compound & space group & case & method & mean atomic volume [Å3/atom] \\
\hline
CoIr$_3$Ge$_2$ & P$\bar{6}$m2 & at p = 4 GPa & r2SCAN & 13.5 \\